Computed values

Ba<sub>6</sub>Ni<sub>5</sub>O<sub>15</sub> in R32, neutral O vacancy | r²SCAN | net moment change per monovacancy (ΔM<sub>vac</sub>): 0.00 Bohr magnetons
V3SiN in Cmcm, neutral N vacancy | GGA-PBEsol | net moment change per monovacancy (ΔM<sub>vac</sub>): 0.00 Bohr magnetons
In2GeTe in I-42d, neutral Ge vacancy | r2SCAN+rVV10 | net moment change per monovacancy (ΔM<sub>vac</sub>): 0.00 Bohr magnetons
Fe7Co in Im-3m, neutral Fe vacancy | r²SCAN | net moment change per monovacancy (ΔM<sub>vac</sub>): -1.41 Bohr magnetons
BiInTe in Pnma, neutral Te vacancy | r2SCAN+rVV10 | net moment change per monovacancy (ΔM<sub>vac</sub>): 0.00 Bohr magnetons
Mg5Te4S in I-4, neutral S vacancy | r2SCAN+rVV10 | net moment change per monovacancy (ΔM<sub>vac</sub>): 0.00 Bohr magnetons
Bi<sub>4</sub>Cu<sub>4</sub>Se<sub>9</sub> in Pnma, neutral Se vacancy | r2SCAN+rVV10 | net moment change per monovacancy (ΔM<sub>vac</sub>): 0.00 Bohr magnetons
Ti<sub>7</sub>TaN<sub>8</sub> in Fm-3m, neutral N vacancy | GGA-PBEsol | net moment change per monovacancy (ΔM<sub>vac</sub>): 0.00 Bohr magnetons
TiV<sub>2</sub>O<sub>4</sub> in Fd-3m, neutral Ti vacancy | r2SCAN+U | net moment change per monovacancy (ΔM<sub>vac</sub>): 2 Bohr magnetons
CaBi<sub>2</sub>O<sub>5</sub> in Pbca, neutral Bi vacancy | r²SCAN | net moment change per monovacancy (ΔM<sub>vac</sub>): 1 Bohr magnetons
RhPd<sub>2</sub> in I4/mmm, neutral Pd vacancy | r²SCAN | net moment change per monovacancy (ΔM<sub>vac</sub>): -0.73 Bohr magnetons
YMnW<sub>2</sub>O<sub>8</sub> in P-1, neutral Mn vacancy | r2SCAN+U | net moment change per monovacancy (ΔM<sub>vac</sub>): 3 Bohr magnetons
LiSm<sub>2</sub>IrO<sub>6</sub> in P2<sub>1</sub>/c, neutral O vacancy | r²SCAN (remark: 4f moments left out) | net moment change per monovacancy (ΔM<sub>vac</sub>): 0.00 Bohr magnetons
Sc5AsTe5 in C2/m, neutral Te vacancy | r2SCAN+rVV10 | net moment change per monovacancy (ΔM<sub>vac</sub>): 1.3 Bohr magnetons
ZnAl<sub>4</sub>As<sub>4</sub>Se in R3m, neutral Se vacancy | r²SCAN | net moment change per monovacancy (ΔM<sub>vac</sub>): 0.00 Bohr magnetons
Ag2CdSiSe4 in I-42m, neutral Se vacancy | r2SCAN+rVV10 | net moment change per monovacancy (ΔM<sub>vac</sub>): 0.00 Bohr magnetons
NaIrO<sub>2</sub> in R-3m, neutral O vacancy | r²SCAN | net moment change per monovacancy (ΔM<sub>vac</sub>): 0.00 Bohr magnetons
Ag<sub>2</sub>AsSe<sub>3</sub> in Imm2, neutral Ag vacancy | r2SCAN+rVV10 | net moment change per monovacancy (ΔM<sub>vac</sub>): 0.00 Bohr magnetons
CuAlOS in P4/nmm, neutral Cu vacancy | r²SCAN | net moment change per monovacancy (ΔM<sub>vac</sub>): 0.00 Bohr magnetons
CoPt<sub>5</sub> in P4/mmm, neutral Co vacancy | r²SCAN | net moment change per monovacancy (ΔM<sub>vac</sub>): -3.05 Bohr magnetons
GdVO3 in Pnma, neutral O vacancy | r2SCAN+U | net moment change per monovacancy (ΔM<sub>vac</sub>): -2 Bohr magnetons
Ba2In2O5 in Ima2, neutral O vacancy | r²SCAN | net moment change per monovacancy (ΔM<sub>vac</sub>): 0.00 Bohr magnetons
Ba<sub>3</sub>GeO<sub>5</sub> in I4/mcm, neutral Ge vacancy | r²SCAN | net moment change per monovacancy (ΔM<sub>vac</sub>): 0.00 Bohr magnetons
AlSiS in R-3m, neutral S vacancy | HSE | net moment change per monovacancy (ΔM<sub>vac</sub>): 0.00 Bohr magnetons
K4Hf5O12 in P-3m1, neutral O vacancy | r²SCAN | net moment change per monovacancy (ΔM<sub>vac</sub>): 0.00 Bohr magnetons
In<sub>2</sub>TeS<sub>4</sub> in I4/m, neutral S vacancy | r²SCAN | net moment change per monovacancy (ΔM<sub>vac</sub>): 0.00 Bohr magnetons
delafossite CuGaO2 in R-3m, neutral O vacancy | HSE | net moment change per monovacancy (ΔM<sub>vac</sub>): 0.00 Bohr magnetons
Han purple (BaCuSi<sub>2</sub>O<sub>6</sub>) in I4<sub>1</sub>/acd, neutral O vacancy | r²SCAN | net moment change per monovacancy (ΔM<sub>vac</sub>): 0.00 Bohr magnetons
V<sub>2</sub>CdC in P6<sub>3</sub>/mmc, neutral C vacancy | r²SCAN | net moment change per monovacancy (ΔM<sub>vac</sub>): -1.38 Bohr magnetons
Y<sub>5</sub>GaSe<sub>5</sub> in C2/m, neutral Y vacancy | r²SCAN | net moment change per monovacancy (ΔM<sub>vac</sub>): 0.00 Bohr magnetons
Pt<sub>2</sub>HfSi in Cmcm, neutral Hf vacancy | r²SCAN | net moment change per monovacancy (ΔM<sub>vac</sub>): 0.00 Bohr magnetons
NaTa<sub>3</sub>N<sub>5</sub> in Cmcm, neutral N vacancy | r²SCAN | net moment change per monovacancy (ΔM<sub>vac</sub>): 0.00 Bohr magnetons